First-principles data

formula & space group & system & functional & remark & net spin moment [μ_B/atom] \\
\hline
tetragonal yttrium iron boride YFeB & P4/nmm & +2% (001) biaxial strain & r2SCAN+rVV10 & doubtful: it relaxed to a cell whose proportions differ from the given one's by over 8% & 0.53 \\
AgHoO2 & R-3m & - & LDA & not the ground state & 1.00 \\
tetragonal lanthanum iron aluminum oxide La$_2$FeAlO$_6$ & P4/mmm & - & HISS & - & 0.50 \\
triclinic silver iron gallium telluride AgFe$_2$GaTe$_4$ & P1 & - & BEEF-vdW & not the ground state & 0.80 \\
monoclinic iron aluminum oxide FeAlO$_4$ & P2$_1$/c & in the RuAlO$_4$ lattice & BEEF-vdW & - & 0.50 \\
tetragonal lutetium manganese iridium arsenide Lu$_2$MnIr$_4$As$_3$ & P-4m2 & - & PBEsol & not the ground state & 0.18 \\
tetragonal CoPtAgAl$_3$ intermetallic & I4/mmm & - & HSE06 & - & 0.24 \\
triclinic CaEuMg$_4$Cu$_4$ intermetallic & P-1 & - & MS-PBEl & - & 0.71 \\
hexagonal LaFe$_2$Ga intermetallic & P6$_3$/mmc & antiferromagnetic order between adjacent (11-20) planes & PBEsol & - & 0.00 \\
orthorhombic Fe$_5$Co$_6$In intermetallic & Immm & +0.8% (001) biaxial strain & HISS & - & 2.10 \\
rhombohedral Mn$_3$Pt$_2$Fe$_3$ intermetallic & R-3m & P = 3 GPa & r2SCAN & not the ground state & 2.57 \\
Bi2 O6 Ru1 Sc1 & P4/mmm & - & LDA+SOC & - & 0.01 \\